* Y4RuAg3 (P4/mmm): PET-OMat-S (machine-learned potential) formation energy -0.36 eV atom⁻¹
* YScIn₂N₄ (C2/m): RPA@r2SCAN formation energy -0.93 eV atom⁻¹
* PrNiSi₂ (Amm2): MACE-MPA-0 (machine-learned potential) mean atomic volume 20.6 A^3/atom
* MgB2SeS3 (Cm), +2.25% biaxial strain in the (100) plane, other dimensions held: PET-OMat-S+D3(BJ) (machine-learned potential) lowest optical phonon frequency at Γ (imaginary shown as negative) 96.36 cm^-1
* Zr2VMn (R-3m): HSEsol (remark: doubtful: the run may have ended in a false, metastable or unconverged electronic or spin state) total magnetic moment per atom 0.00 μB/atom
* B1 lead selenide, +1% isotropic strain within the (110) plane: DD-r2SCANH+SOC (remark: doubtful: the gap is so narrow that the bands may be crossed or inverted) calculated band-gap energy 0.12 eV; vs experimental value: unstrained PbSe (rocksalt, Fm-3m): band gap 0.26 eV (direct)
* RbTlAu₂I₄ (I222): r2SCAN harmonic mean of the directional hole effective masses 1.788 m0
* WV₂N (C2/m): PET-OMat-S (machine-learned potential) Hill-averaged shear modulus GH 111.8 GPa, E_VRH 292.8 GPa, Poisson's ratio νH in the Hill approximation 0.309, longitudinal sound speed in the polycrystalline material 6.236 km/s, polycrystalline shear wave velocity 3.277 km/s, Debye characteristic temperature from elastic data 477.2 K
* LuHAt₂ (P6₃/mmc): rVV10 formation energy -1.03 eV atom⁻¹
* MgPb₂I₆ (C2/m): r2SCAN+D3(BJ) min. Mg–1NN distance 2.929 angstrom, maximum first-shell Mg–neighbour separation r_max 2.997 angstrom
* SnSTe (C2/m), +1.6% biaxial strain in the (100) plane: r2SCAN+rVV10 mean atomic volume 29.2 A^3/atom
* GeSbS3 (R3m): rVV10 lowest optical phonon frequency at Γ (imaginary shown as negative) 42.17 cm^-1
* SrLaGe₄ (I4̄m2): r2SCAN mass density 5.790 g cm⁻³, mean distance to the closest neighbouring atom 2.713 angstrom, lattice parameter a 4.560 angstrom, lattice parameter c 14.26 angstrom, Ge-site bond length averaged over the 3 nearest neighbours 2.508 angstrom
* CaCo₂SiSb (I4mm): r2SCAN lowest optical phonon frequency at Γ (imaginary shown as negative) 154.3 cm^-1
* layered lithium cobalt oxide, uniaxial strain ∥ [11̄00]: +3.6%, transverse dimensions constant: SCAN0 calculated band-gap energy 5.62 eV
* Cu₂ZnSiSe₂Te₂ (Fmm2): LDA+U mean atomic volume 22.6 A^3/atom
* Rb₂SeCl₄IBr (I4mm), +2.4% biaxial strain parallel to (110), zero out-of-plane strain: r2SCAN mean distance to the closest neighbouring atom 2.774 angstrom, min. Se–1NN distance 2.424 angstrom, maximum first-shell Se–neighbour separation r_max 2.779 angstrom
* MgIn₂SeSTe₂ (P1): RS-DDH calculated minimum direct band gap 2.033 eV
* Al4Pb (I4/m): HSE06 formation energy 0.24 eV atom⁻¹
* Al2Ga2PAsSb2 (Amm2): HSE06 mean atomic volume 25.2 A^3/atom
* Y₆P₃TeS₂ (C2/m), +3.38% shear deformation between [100] and [010]: r2SCAN+SOC near-Fermi-level density of states (DOS, window half-width ≈ 0.4 eV) 0.329 states/eV per atom
* BeZn3S2Se2 (Pm): PET-MAD-S 1.6 (machine-learned potential) bulk modulus 71 GPa
* LaYV₂O₈ (I4̄m2): r2SCAN lowest optical phonon frequency at Γ (imaginary shown as negative) 80.63 cm^-1, mean high-frequency relative permittivity 3.953, orientationally averaged refractive index in the long-wavelength limit 1.988, birefringence Δn (ne − no) 0.196
* BaCu2HfSe4 (I222): BLYP (remark: doubtful: it includes the strain energy of another functional's geometry) formation energy -1.09 eV atom⁻¹